We ran HSE on a (100)-oriented surface of NiHfSi2 [No. 129] (11.0 Å film) and found that its E_vac − EF is 4.40 eV. We ran r²SCAN on the (111) surface of Fe3Sn [Pm-3m] (6.5 Å film) and found that its E_vac − EF is 4.53 eV. We ran HSE on a (010)-oriented surface of Ru2Si [No. 62] (6.0 Å film) and found that its E_vac − EF is 4.81 eV. When the (010) surface of Sc5ZrSb6 [C2/m] (12.3 Å film) is calculated with r²SCAN, the E_vac − EF is 3.98 eV. When the (100) surface of Nb6WRh [I4/mmm] (4.6 Å film) is calculated with r2SCAN+SOC, the E_vac − EF is 4.33 eV. We ran LDA on a (110)-oriented surface of AgNiPt4 [No. 123] (7.8 Å film) and found that its E_vac − EF is 5.48 eV. We ran optPBE-vdW on a (110)-oriented surface of Cu3Ag7 [No. 99] (4.0 Å film) and found that its E_vac − EF is 4.55 eV. We ran optB88-vdW on a (10-10)-oriented surface of Ti2TaC3 [No. 164] (10.7 Å film) and found that its E_vac − EF is 4.23 eV. We ran HISS+SOC on the (001) surface of IrIn2O6 [Pnnm] (13.1 Å film) and found that its E_vac − EF is 5.60 eV. We ran GGA-PBEsol on the (010) surface of Sn6AsTe3S2 [C2/m] (6.4 Å film) and found that its E_vac − EF is 4.39 eV. We ran GGA-PBEsol on the (101) surface of ScMo2Al4 [I4/mmm] (16.5 Å film) and found that its E_vac − EF is 4.59 eV. We ran rev-vdW-DF2 on a sheet of NiPSe3 [R-3] (2 layers) (remark: not the ground state) and found that its E_vac − EF is 5.01 eV. We ran LDA on a sheet of Hf4SnSe9Te [Cm] (2 layers) (remark: doubtful) and found that its E_vac − EF is 5.59 eV. We ran r²SCAN on a (001) surface slab of CuSnBaSe3 (about 9 Å thick (on the ordered crystal's own axes)) and found that its E_vac − EF is 4.82 eV. When a (010)-oriented surface of Cu5Ag [No. 38] (6.6 Å film) is calculated with HSE, the E_vac − EF is 4.17 eV. When a (110)-oriented surface of Al5Ir4Nb [No. 123] (8.4 Å film) is calculated with HSE, the E_vac − EF is 4.90 eV. When the (010) surface of Ti3Mo5 [C2/m] (9.0 Å film) is calculated with r2SCAN+D3(BJ)-ATM, the E_vac − EF is 4.59 eV. When a (10-10)-oriented surface of Ga2Rh2Ge [No. 164] (3.6 Å film) is calculated with r2SCAN+D3(BJ)-ATM (remark: doubtful), the E_vac − EF is 4.54 eV. When a (10-10) film of Ca2Ag (about 7 Å thick, with Sr for the outermost Ca) is calculated with r²SCAN, the E_vac − EF is 2.48 eV. Measurements on Mo2C (phase not stated) find a work function of 4.74 eV. When a (010)-oriented surface of dimolybdenum carbide [No. 58] (5.2 Å film) is calculated with r2SCAN+SOC, the E_vac − EF is 3.64 eV. We ran LDA on a (100)-oriented surface of TlSbO4 [No. 65] (13.7 Å film) and found that its E_vac − EF is 7.52 eV. When a (100)-oriented surface of InPd2Sb [No. 14] (7.9 Å film) is calculated with r²SCAN, the E_vac − EF is 4.33 eV. We ran HSE on a (100)-oriented surface of Mo2Ge3 [No. 12] (11.1 Å film) and found that its E_vac − EF is 4.93 eV. When the (110) surface of Ti3Nb2Ru5 [P4/mmm] (6.5 Å film) is calculated with LDA, the E_vac − EF is 4.44 eV. When a (10-10)-oriented surface of BiMg5 [No. 189] (14.4 Å film) is calculated with r²SCAN, the E_vac − EF is 3.53 eV. When a (010)-oriented surface of Bi2Rh2Sr [No. 11] (7.1 Å film) is calculated with MS0, the E_vac − EF is 3.79 eV. We ran r2SCAN+SOC on a (10-10)-oriented surface of GaIn2La3 [No. 164] (9.4 Å film) and found that its E_vac − EF is 3.04 eV. We ran r²SCAN on a (001)-oriented surface of BaAsF [No. 63] (8.7 Å film) and found that its E_vac − EF is 3.01 eV. We ran r²SCAN on a (001)-oriented surface of PtCoSi2 [No. 4] (9.4 Å film) and found that its E_vac − EF is 5.13 eV. When the (11-20) surface of YHfP2 [R-3m] (5.7 Å film) is calculated with r2SCAN+SOC, the E_vac − EF is 3.76 eV. When a (110)-oriented surface of PbCa [No. 123] (15.1 Å film) is calculated with HSE, the E_vac − EF is 2.98 eV. We ran mBEEF on the (010) surface of MnFeGe [Pmmn] (9.4 Å film) and found that its E_vac − EF is 4.48 eV.